Computed values

At the r2SCAN+U level, hexagonal FeInO3 shows an elongation of the Wulff shape of 1.22, a Wulff shape flatness of 1, a fractional area of the dominant set of symmetry-equivalent faces on the Wulff polyhedron of 59 %, a Wulff-averaged surface energy of 1.29 J/m², an E_form (5 nm NP) of -1.686 eV/atom and a sphericity (Wulff construction) of 0.92. According to r2SCAN, Sc2Co [I4/mcm] (remark: with most of the surface rearranged) has an elongation of the Wulff shape of 1.32, a Wulff shape flatness of 1, a Wulff-averaged surface energy of 1.19 J/m², an E_form (5 nm NP) of 0.046 eV/atom and an area fraction of {001} facets in the Wulff shape of 1 %. According to r2SCAN, LaIr2 [Fd-3m] has an elongation of the Wulff shape of 1, a Wulff shape flatness of 1, a Wulff-averaged surface energy of 1.739 J/m², an E_form (5 nm NP) of -0.529 eV/atom and a sphericity (Wulff construction) of 0.98. According to r2SCAN, Hf3Al3C5 [P63/mmc] has an elongation of the Wulff shape of 1, a Wulff shape flatness of 1.214, a fractional area of the dominant set of symmetry-equivalent faces on the Wulff polyhedron of 50 %, a Wulff-averaged surface energy of 2.21 J/m² and an E_form (5 nm NP) of -0.489 eV/atom. At the r2SCAN level, Zr10C9 [C2/c] shows an elongation of the Wulff shape of 1, a Wulff shape flatness of 1, a fractional area of the dominant set of symmetry-equivalent faces on the Wulff polyhedron of 65 %, a Wulff-averaged surface energy of 1.77 J/m², an E_form (5 nm NP) of -0.761 eV/atom and a sphericity (Wulff construction) of 0.81. At the r2SCAN level, Ti2Nb2C3 [C2/m] shows an elongation of the Wulff shape of 1.07, a Wulff shape flatness of 1.048, a fractional area of the dominant set of symmetry-equivalent faces on the Wulff polyhedron of 63 %, a Wulff-averaged surface energy of 2.13 J/m², an E_form (5 nm NP) of -0.584 eV/atom and a sphericity (Wulff construction) of 0.83. According to r2SCAN, PbIr2O6 [P-31m] has an elongation of the Wulff shape of 1, a Wulff shape flatness of 2.17, a fractional area of the dominant set of symmetry-equivalent faces on the Wulff polyhedron of 69 %, a Wulff-averaged surface energy of 0.63 J/m², an E_form (5 nm NP) of -0.841 eV/atom and a sphericity (Wulff construction) of 0.83. According to r2SCAN, Ni2MnGa [I4/mmm] has an elongation of the Wulff shape of 1, a Wulff shape flatness of 1.04, a Wulff-averaged surface energy of 1.75 J/m², an E_form (5 nm NP) of -0.219 eV/atom and a sphericity (Wulff construction) of 0.92. At the r2SCAN+rVV10 level, Eu2H3I [P-3m1] shows an elongation of the Wulff shape of 1.04, a Wulff shape flatness of 1, a Wulff-averaged surface energy of 0.58 J/m², an E_form (5 nm NP) of -0.948 eV/atom and a sphericity (Wulff construction) of 0.904. According to r2SCAN, Fe4Ni [Fmmm] has an elongation of the Wulff shape of 1.006, a Wulff shape flatness of 1, a fractional area of the dominant set of symmetry-equivalent faces on the Wulff polyhedron of 24 %, a Wulff-averaged surface energy of 2.47 J/m², an E_form (5 nm NP) of 0.199 eV/atom and a sphericity (Wulff construction) of 0.97. At the r2SCAN level, Hg3Cd2 [Fdd2] (remark: with most of the surface rearranged) shows an elongation of the Wulff shape of 1.05, a Wulff shape flatness of 1.08, a fractional area of the dominant set of symmetry-equivalent faces on the Wulff polyhedron of 41 %, a Wulff-averaged surface energy of 0.35 J/m², an E_form (5 nm NP) of 0.082 eV/atom and a sphericity (Wulff construction) of 0.94. According to r2SCAN, Sr3NdMn2O8 [Amm2] has an elongation of the Wulff shape of 1.02, a Wulff shape flatness of 1.201, a fractional area of the dominant set of symmetry-equivalent faces on the Wulff polyhedron of 36 %, a Wulff-averaged surface energy of 1.04 J/m², an E_form (5 nm NP) of -2.786 eV/atom and a sphericity (Wulff construction) of 0.86.